First-principles data

Within ωB97M-V//ωB97X-D3(BJ), the gas-phase dissociation Zn(OEt) → Zn + OEt (remark: not checked against measurements; a structure keeps a stray imaginary mode) is found to have a bond dissociation energy D_0 of 1.06 eV.
Within r²SCAN-D4//ωB97X-D3(BJ), the gas-phase dissociation RuEt → Ru + C2H5 (remark: not checked against measurements; a species has a lower, rearranged form; an atom's spin-orbit lowering may be too small) is found to have a bond dissociation energy D_0 of 2.09 eV.
the gas-phase bond fission of BH₃(AsH₃) yielding BH₂(AsH₃) + H was studied in r²SCAN-D4//ωB97X-D3(BJ) (remark: not checked against measurements), where its bond dissociation energy D_0 equals 3.83 eV.
Within ωB97M-V//ωB97X-D3(BJ), the reaction ZnCl(O₂CH)(g) → ZnCl(g) + O₂CH(g) (remark: not checked against measurements) is found to have a bond dissociation energy D_0 of 4.46 eV.
Within PBE0-D3(BJ)//ωB97X-D3(BJ), the gas-phase dissociation Si(tBu)F3 → Si(tBu)F2 + F (remark: not checked against measurements) is found to have a bond dissociation energy D_0 of 6.73 eV.
Within ωB97M-V//ωB97X-D3(BJ), the gas-phase dissociation nHexNH2 → CH3CH2CH2CH2CH2 + CH2NH2 (parent molecule: hexylamine) (remark: not checked against measurements) is found to have a bond dissociation energy D_0 of 3.44 eV.
Within PBE0-D3(BJ)//ωB97X-D3(BJ), the gas-phase dissociation Cu(OiPr) → Cu + OiPr (remark: not checked against measurements) is found to have a bond dissociation energy D_0 of 2.41 eV.
the gas-phase dissociation HfCp → Hf + Cp was studied in r²SCAN-D4//ωB97X-D3(BJ) (remark: not checked against measurements; an atom's spin-orbit lowering may be too small), where its bond dissociation energy D_0 equals 4.25 eV.